## amorphous In-Ga-Zn oxide (In:Ga:Zn = 5:1:3), Zn atom (bonded to 4 O; 2.56 Å from the defect) at interstitial H (charge -1; as a hydroxyl; nearest metals Zn at 2.6 Å, In at 2.6 Å, Zn at 3.0 Å, In at 3.0 Å and In at 3.2 Å)
HSE06 on r2SCAN geometries results
remark: such values missed their lab check; a learned potential made the glass; it may ionize in a larger cell; metals trap two of the electrons, and in HSE06 such forms are almost never as stable as charge +1; includes a lasting rearrangement of the glass
quadrupole coupling C_Q of ⁶⁷Zn: -13.7 MHz

## amorphous InGaZnO4 of low density (5.53 g/cm³), Zn atom (bonded to 4 O; 3.45 Å from the defect) at interstitial H (charge -1; as H on metal; nearest metals In at 1.9 Å, In at 2.0 Å, Zn at 2.2 Å, Ga at 3.2 Å and Zn at 3.3 Å)
HSE06 on r2SCAN geometries results
remark: such values missed their lab check; a learned potential made the glass; usually not the lowest form at this charge; the sign means little, as η is near 1
quadrupole coupling C_Q of ⁶⁷Zn: 20.6 MHz

## non-crystalline In–Ga–Zn oxide with [In]:[Ga]:[Zn] = 1:1:4, Zn atom (bonded to 4 O; 2.68 Å from the defect) at an O vacancy holding two H (charge 0; as two H on metals; the missing O was bonded to 2 Ga and 1 Zn; nearest metals Zn at 1.9 Å, Ga at 1.9 Å, Ga at 2.1 Å, Ga at 3.0 Å and Ga at 3.1 Å)
LAK on r2SCAN geometries results
remark: such values missed their lab check; a learned potential made the glass; includes a lasting rearrangement of the glass
quadrupole coupling C_Q of ⁶⁷Zn: 37.0 MHz

## non-crystalline In–Ga–Zn oxide with [In]:[Ga]:[Zn] = 2:1:1, Zn atom (bonded to 4 O; 3.72 Å from the defect) at interstitial H (charge -1; as a hydroxyl; nearest metals Ga at 2.3 Å, Ga at 2.4 Å, Zn at 2.6 Å, Zn at 2.6 Å and Zn at 2.6 Å)
r²SCAN results
remark: such values missed their lab check; a learned potential made the glass; it may ionize in a larger cell; metals trap two of the electrons, and in HSE06 such forms are almost never as stable as charge +1
quadrupole coupling C_Q of ⁶⁷Zn: -9.9 MHz
field-gradient asymmetry η: 0.41

## non-crystalline In–Ga–Zn oxide with [In]:[Ga]:[Zn] = 5:1:6, Zn atom (bonded to 5 O; 3.77 Å from the defect) at an O vacancy (charge 0; the missing O was bonded to 2 In and 1 Ga; nearest metals Ga at 1.5 Å, In at 1.8 Å, Zn at 3.2 Å, In at 3.3 Å and Zn at 3.4 Å)
r²SCAN results
remark: such values missed their lab check; a learned potential made the glass; includes a lasting rearrangement of the glass
quadrupole coupling C_Q of ⁶⁷Zn: 11.4 MHz
field-gradient asymmetry η: 0.58

## amorphous In-Zn-O with In:Zn = 1:3, Zn atom (bonded to 4 O; 3.97 Å from the defect) at interstitial H (charge -1; as H on metal; nearest metals Zn at 1.6 Å, Zn at 1.8 Å, Zn at 1.8 Å, Zn at 2.5 Å and Zn at 3.3 Å)
r²SCAN results
remark: such values missed their lab check; a learned potential made the glass; usually not the lowest form at this charge
quadrupole coupling C_Q of ⁶⁷Zn: 19.6 MHz
field-gradient asymmetry η: 0.81

## amorphous In-Zn oxide (In:Zn = 1:2), Zn atom (bonded to 4 O; to 5 O without the defect; 3.75 Å from the defect) at an O vacancy holding one H (charge -1; as H on metal; the missing O was bonded to 1 In and 3 Zn; nearest metals In at 1.9 Å, Zn at 1.9 Å, Zn at 2.3 Å, Zn at 2.4 Å and Zn at 3.6 Å)
HSE06 on r2SCAN geometries results
remark: such values missed their lab check; a learned potential made the glass; it may ionize in a larger cell; metals trap two of the electrons, and in HSE06 such forms are almost never as stable as charge +1
quadrupole coupling C_Q of ⁶⁷Zn: 34.4 MHz

## non-crystalline In–Ga–Zn oxide with [In]:[Ga]:[Zn] = 1:1:2, Zn atom (bonded to 3 O; 3.46 Å from the defect) at an O vacancy holding one H (charge +1; as H on metal; the missing O was bonded to 1 In, 1 Ga and 2 Zn; nearest metals In at 2.0 Å, Zn at 2.3 Å, Zn at 2.4 Å, Ga at 2.7 Å and Zn at 3.5 Å)
HSE06 on r2SCAN geometries results
remark: such values missed their lab check; a learned potential made the glass; includes a lasting rearrangement of the glass
quadrupole coupling C_Q of ⁶⁷Zn: 50.6 MHz

## non-crystalline In–Ga–Zn oxide with [In]:[Ga]:[Zn] = 2:3:1, Zn atom (bonded to 3 O; to 4 O without the defect; 2.47 Å from the defect) at an O vacancy holding two H (charge +2; as one H on metal and a hydroxyl; the missing O was bonded to 2 In, 1 Ga and 1 Zn; nearest metals Ga at 1.8 Å, In at 2.2 Å, Zn at 2.5 Å, In at 2.5 Å and In at 3.6 Å)
LAK on r2SCAN geometries results
remark: such values missed their lab check; a learned potential made the glass
quadrupole coupling C_Q of ⁶⁷Zn: 49.2 MHz

## non-crystalline In–Ga–Zn oxide with [In]:[Ga]:[Zn] = 1:3:6, Zn atom (bonded to 4 O; to 3 O without the defect; 3.98 Å from the defect) at an O vacancy (charge 0; the missing O was bonded to 1 Ga and 3 Zn; nearest metals Zn at 1.4 Å, Zn at 1.6 Å, Zn at 2.0 Å, Ga at 2.5 Å and Zn at 2.9 Å)
LAK on r2SCAN geometries results
remark: such values missed their lab check; a learned potential made the glass
quadrupole coupling C_Q of ⁶⁷Zn: 41.2 MHz

## non-crystalline In–Ga–Zn oxide with [In]:[Ga]:[Zn] = 3:1:2, Zn atom (bonded to 4 O; 2.83 Å from the defect) at interstitial H (charge +1; as a hydroxyl; nearest metals Zn at 2.2 Å, Ga at 2.5 Å, Ga at 2.8 Å, Zn at 2.8 Å and In at 3.0 Å)
LAK on r2SCAN geometries results
remark: such values missed their lab check; a learned potential made the glass
quadrupole coupling C_Q of ⁶⁷Zn: 16.3 MHz

## amorphous In-Zn-O with In:Zn = 1:1, Zn atom (bonded to 4 O; 3.95 Å from the defect) at an O vacancy holding one H (charge +1; as H on metal; the missing O was bonded to 3 In and 1 Zn; nearest metals In at 2.0 Å, In at 2.3 Å, In at 2.5 Å, Zn at 2.6 Å and Zn at 2.6 Å)
LAK on r2SCAN geometries results
remark: such values missed their lab check; a learned potential made the glass
quadrupole coupling C_Q of ⁶⁷Zn: 33.5 MHz